crystal  space group  case  theory  average nearest-neighbor distance [angstrom]  mean distance d_avg of the 8 nearest atoms from the Ru site [angstrom]
cubic TiRu  #221  in the TiCo lattice  GGA-PBE  2.580  2.580